DFT results

Compound  Space group  Case  Functional  Remark  Result
La7Ir3  P63mc  r2SCAN structure  DFT-HSE06  -  ρλ along the a axis at constant λ 34.6 ×10⁻¹⁶ Ω m²; resistivity–mean free path product for transport along c, constant-λ approximation 22.2 ×10⁻¹⁶ Ω m²; resistivity scaling figure of merit ρλ (constant-λ approximation, from orientation-averaged σ) 29.1 ×10⁻¹⁶ Ω m²
NaTl-type LiZn  Fd-3m  -  DFT-r2SCAN  not checked against measurements  ρλ at constant λ 8.48 ×10⁻¹⁶ Ω m²
Sc3P2  Pnma  crystal structure from r2SCAN, cell edges b, a, c in order of increasing length  LAK  -  ρλ along the a axis at constant λ 58.5 ×10⁻¹⁶ Ω m²; (ρ₀λ)_b, constant mean free path 16.3 ×10⁻¹⁶ Ω m²; resistivity–mean free path product for transport along c, constant-λ approximation 58.7 ×10⁻¹⁶ Ω m²; resistivity scaling figure of merit ρλ (constant-λ approximation, from orientation-averaged σ) 31.5 ×10⁻¹⁶ Ω m²
Li7Sn2  Cmmm  relaxed using the r2SCAN functional, c the shortest axis and b the longest  r2SCAN+SOC  -  ρλ along the a axis at constant λ 54.2 ×10⁻¹⁶ Ω m²; (ρ₀λ)_b, constant mean free path 130 ×10⁻¹⁶ Ω m²; resistivity–mean free path product for transport along c, constant-λ approximation 28.4 ×10⁻¹⁶ Ω m²; resistivity scaling figure of merit ρλ (constant-λ approximation, from orientation-averaged σ) 48.9 ×10⁻¹⁶ Ω m²